Computed values

H2S adsorbed on a bare TiSi2 (C54) (001) slab, adsorbed as the whole molecule, 0.64 per square nanometre; r²SCAN+rVV10 (remark: the thin slab distorts; the surface is metastable, as it has a lower form; at best metastable, as a reacted form is lower in r2SCAN+rVV10); length of the shortest adsorbate-to-surface S-Ti bond: 2.60 angstrom; largest change in S-H bond length on adsorption: 0.009 angstrom